| crystal | system | theory | remark | result |
|---|---|---|---|---|
| near-interface H-decorated P_Si defect in the polar-face SiO2/4H-SiC stack | at a depth of 0.8 Å in 4H-SiC, measured from interface 1 between its Si face (0001) and SiO2 | HISS | one site in one model; not checked against measurements | ΔE_rxn of passivation by atom exchange with molecular H2 (< 0 if exothermic, mid-gap Fermi level in 4H-SiC) -0.31 eV |
| •N≡Ga3 dangling bond with an added H, near the interface of HfO2 on GaN(0001) | depth 1.3 Å in the GaN, N-polar (000-1) face against HfO2, interface 2 | HISS | one site in one model; a lower structure may be missing; not checked against measurements | passivation energy ΔE_pass w.r.t. molecular H2 at E_F − E_VBM = E_g/2 in GaN (< 0 if exothermic) -1.98 eV |
| Si on Ga's site with added H near the interface of amorphous SiO2 on β-Ga2O3(-201) | 2.5 Å deep, β-Ga2O3 side of interface 1 | HSE06 hybrid DFT | one site in one model; its depth differs with its charge; not checked against measurements | passivation reaction energy (negative if exothermic) exchanging atoms with H2 molecules (Fermi level at mid-gap of β-Ga2O3) -1.28 eV |
| Si dangling bond with three N back-bonds plus an added H atom near the interface between Si3N4 and the polar faces of GaN | amorphous Si3N4 on GaN(000-1) (N face), interface no. 2, 5.1 Å from the interface into the Si3N4 | HSE06 hybrid DFT | one site in one model; a lower structure may be missing; not checked against measurements | passivation energy ΔE_pass w.r.t. molecular H2 at E_F − E_VBM = E_g/2 in GaN (< 0 if exothermic) -1.73 eV |
| C dangling bond (backed by three C) with added H near the interface of SiO2 on diamond(111) | 0.9 Å into the diamond from interface 2 | HISS | one site in one model; a lower structure may be missing; not checked against measurements | passivation reaction energy (negative if exothermic) exchanging atoms with H2 molecules (Fermi level at mid-gap of diamond) -2.29 eV |
| V_Si + 2 H near the SiO2/Si(001) interface (model 2) | 2.7 Å deep in Si, measured from interface 1 | HSE06 hybrid DFT | one site in one model; includes a wider rearrangement of the stack; not checked against measurements | passivation reaction energy referenced to molecular H2 (E_F at Si mid-gap, negative = exothermic) -1.50 eV |
| an N dangling bond (backed by two Si) with added H near the interface of SiO2 on Si3N4 (model 2) | 1.6 Å into the amorphous Si3N4 from interface 2 | HISS | one site in one model; a lower structure may be missing; not checked against measurements | DFT reaction energy of passivation against H2 molecules, E_F at mid-gap in amorphous Si3N4 (negative values exothermic) -1.73 eV |
| O dangling bond (backed by one Ge) with added H near the interface of GeO2 on Ge(110) | 1.6 Å from interface 1 on the amorphous GeO2 side | HSE06 hybrid DFT | one site in one model; the defect moves or rebonds away from this site; its rebonding leaves an atom further out short of a bond; a lower structure may be missing; not checked against measurements | passivation reaction energy referenced to molecular H2 (E_F at Ge mid-gap, negative = exothermic) -1.51 eV |
| an O vacancy with added H near the interface of amorphous ZrO2 on amorphous Al2O3 | 0.1 Å into the amorphous Al2O3 from interface 1 | r2SCAN meta-GGA | one site in one model; includes a wider rearrangement of the stack; a lower structure may be missing; the passivant doesn't stay bonded at the defect; its depth differs with its charge; not checked against measurements | DFT reaction energy of passivation against H2 molecules, E_F at mid-gap in amorphous ZrO2 (negative values exothermic) -0.54 eV |
| C on Ga's site with added H near the interface of Al2O3 on GaN(0001) | depth 1.3 Å in the GaN, Ga-polar (0001) face against Al2O3, interface 1 | HISS | one site in one model; the passivant doesn't stay bonded at the defect; its depth differs with its charge; not checked against measurements | passivation energy ΔE_pass w.r.t. molecular H2 at E_F − E_VBM = E_g/2 in GaN (< 0 if exothermic) -1.07 eV |
| O on N's site with added H near the interface of pseudomorphic Al0.25Ga0.75N on GaN(0001) | depth 4.2 Å in the GaN, Ga-polar (0001) face against Al0.25Ga0.75N, interface 1 | r2SCAN meta-GGA | one site in one model; the passivant doesn't stay bonded at the defect; not checked against measurements | passivation energy ΔE_pass w.r.t. molecular H2 at E_F − E_VBM = E_g/2 in GaN (< 0 if exothermic) 1.44 eV |
| an O dangling bond (backed by one Al) with added H near the interface of amorphous Al2O3 on monolayer MoS2 | 0.3 Å into the amorphous Al2O3 from interface 2 | HSE06+D3(BJ) | one site in one model; includes a wider rearrangement of the stack; a lower structure may be missing; not checked against measurements | passivation reaction energy (exothermic negative), exchanging atoms with H2 gas molecules, Fermi level at mid-gap of monolayer MoS2 -1.98 eV |
| C on O's site with added H near the interface of amorphous SiO2 on amorphous InGaZnO4 (model 2) | 1.9 Å into the amorphous InGaZnO4 from interface 1 | HSE06 hybrid DFT | one site in one model; includes a wider rearrangement of the stack; an unsure charge correction; the passivant doesn't stay bonded at the defect; its depth differs with its charge; not checked against measurements | DFT reaction energy of passivation against H2 molecules, E_F at mid-gap in amorphous InGaZnO4 (negative values exothermic) -1.95 eV |
| C on O's site with added H near the interface of amorphous Al2O3 on amorphous InGa3Zn2O8 | 5.9 Å into the amorphous InGa3Zn2O8 from interface 1 | HISS | one site in one model; includes a wider rearrangement of the stack; an unsure charge correction; the passivant doesn't stay bonded at the defect; its depth differs with its charge; not checked against measurements | DFT reaction energy of passivation against H2 molecules, E_F at mid-gap in amorphous InGa3Zn2O8 (negative values exothermic) -1.62 eV |
| O vacancy with added 2 H near the interface of SiO2 on Si0.5Ge0.5(001) strained to Si | within Si0.5Ge0.5, 0.3 Å from interface no. 1 | HSE06 hybrid DFT | one site in one model; not checked against measurements | passivation energy ΔE_pass w.r.t. molecular H2 at E_F − E_VBM = E_g/2 in Si0.5Ge0.5 (< 0 if exothermic) -0.46 eV |
| Si on Zn's site with added H near the interface of amorphous Al2O3 on ZnO(11-20) | within ZnO, 2.4 Å from interface no. 1 | HSE06 hybrid DFT | one site in one model; not checked against measurements | passivation energy ΔE_pass w.r.t. molecular H2 at E_F − E_VBM = E_g/2 in ZnO (< 0 if exothermic) -0.45 eV |